Calculated properties

[rev-vdW-DF2] Hf(CH3O)(MeCp) adsorbed on Hf/N-terminated HfN(100): shortest adsorbate-to-substrate Hf–N bond distance = 2.12 angstrom, shortest Hf(adsorbate)–Hf(surface) bond length = 3.12 angstrom, shortest adsorbate-to-substrate O–Hf bond distance = 2.20 angstrom, longest intra-adsorbate Hf-C bond length = 2.54 angstrom, max. C-C bond length (adsorbate) = 1.50 angstrom, adsorbate Hf–O bond length = 2.07 angstrom